alpha-cristobalite SiO₂ (101) surface carrying 4.9 × 10¹⁴ single silanols/cm², band of the Si-O stretch of O bonded to Hf and Si (mixed with the Hf-O stretch of O bonded to Hf and Si; one mode per cell) at the reacting site after the step Hf-O-H* + HfCl4 → Hf-O-HfCl3* + HCl (earlier: HfCl4 binds at O-H and loses Cl as HCl, then H2O replaces the grafted group's Cl with OH, releasing HCl (three times)), 1.6 nm² cell by PBEsol (remark: not checked against measurements; the product may have lower forms) → IIR per cell (E ⊥ surface) 180 km/mol
H–Si(100)(2×1) with one Si–H bond per dimer atom, band of the Si-Cl stretch of Cl bonded to Si (mixed with the Si-Si stretch of Si bonded to three Cl and Si; one mode per cell) at the reacting site after the step Si-H* + SiCl4 → Si-SiCl3* + HCl, 1.2 nm² cell by rev-vdW-DF2 (remark: not checked against measurements; the product may have lower forms) → IIR per cell (E ⊥ surface) 15 km/mol
β-Si₃N₄(0001) surface terminated with 6.0 OH and 6.0 NH per nm², band of the torsion of OH bonded to Si (mixed with the bend of NH bonded to two Si; 3 modes per cell), 1.5 nm² cell by PBEsol (remark: not checked against measurements; less sure, as it couples to atoms that were held; rough, from few k-points) → in-plane infrared intensity Ix + Iy per cell 13 km/mol